{"compound": "monoclinic OsHCl6", "space_group": "C2/m, monoclinic", "system": "Ir dopant on an Os site (IrOs), 1 in 4", "method": "r²SCAN+rVV10", "computed widest gap near the Fermi level [eV]": 0.279, "computed gap between filled and empty levels [eV]": 0.129}
{"compound": "monoclinic Mg3Nb2O7F", "space_group": "Cm, monoclinic", "system": "middle pair", "method": "DFT-HSE06", "computed widest gap near the Fermi level [eV]": 3.659, "computed gap between filled and empty levels [eV]": 0.000}